| Crystal | Space group | System | Theory | Remark | Result |
|---|---|---|---|---|---|
| amorphous Ga-Zn-O with Ga:Zn = 2:1 | - | Zn atom (bonded to 4 O at 1.89 to 1.98 Å), defect-free, quenched sample 6 | DFT (r2SCAN) | such values missed their lab check; a learned potential made the glass | ⁶⁷Zn NQCC (C_Q) 19.7 MHz; quadrupole asymmetry parameter η 0.88 |
| ZrSi2 | Cmcm | Bi diffusing by the vacancy mechanism, on Si's site, paired with a vacancy of Si, axes c < a < b | RPBE on r2SCAN geometries | the same calculation in r2SCAN missed its lab check | E_a for diffusion at constant c_v 0.55 eV |
| amorphous InGaZnO4 with 6.9 OH/nm² | - | band of the Ga-O stretch of O bonded to Ga and Si (one mode per cell) at the reacting site after the step O-SiH2(NEt2)* + H2O → O-SiH2(OH)* + HNEt2 (earlier: SiH2(NEt2)2 binds at O-H and loses NEt2 as HNEt2), 1.2 nm² cell | r2SCAN+rVV10 | not checked against measurements; one small patch, and a learned potential made the glass; the product may have lower forms | IR band intensity per simulation cell (electric field along the surface normal) 5.3 km/mol |
| hydroxylated β-Ga2O3(010), with 5.8 terminal OH and 5.8 bridging OH per nm², after adsorbing 5.8 HF per nm² | - | removal of one surface atom as H2O(g), 1.37 nm² cell | HSE06//r2SCAN+rVV10 | not checked against measurements; an upper bound; the starting surface has a lower form | energy of removal at the most favourable site found, using surface ligands where any are needed 0.76 eV |
| wurtzite AlN | P63mc | Si-on-Al substitution paired with a Zr-on-Al substitution, charge 0, C1 symmetry | PBEsol at r2SCAN's lattice | - | shortest Si–N bond length at the defect 1.715 Å |
| surface reaction Zn(C2H5)2(ads) → Zn(C2H5)(ads) + C2H5(ads) on Ir(111) at an initial C2H5 coverage of 4.8 nm⁻² | - | 1.03 nm² cell | rev-vdW-DF2 | this method missed its lab check on clean surfaces' barriers; it may split as it lands | activation energy from the adsorbed reactant 0.07 eV |
| elementary step SiClN(C(CH3)(NCH(CH3)2))(CH(CH3)2)(ads) → iPr-amd(ads) + SiCl(ads) on NiSi(010) with Ni/Si termination, indexed with axes b < a < c | - | iPr-amd: N,N'-diisopropylacetamidinate | rev-vdW-DF2 | this method missed its lab check; the surface itself rearranges | activation energy from the adsorbed reactant 0.27 eV |
| amorphous In-Ga-O with In:Ga = 1:1 | - | O atom (bonded to 2 In and 1 Ga; 3.28 Å from the defect) at an O vacancy (charge +2; the missing O was bonded to 3 In and 1 Ga; nearest metals In at 2.0 Å, In at 2.1 Å, Ga at 2.3 Å, In at 2.5 Å and Ga at 3.3 Å) | DFT (r2SCAN) | such values missed their lab check; a learned potential made the glass | ¹⁷O quadrupolar coupling constant C_Q 2.36 MHz; quadrupole asymmetry parameter η 0.60 |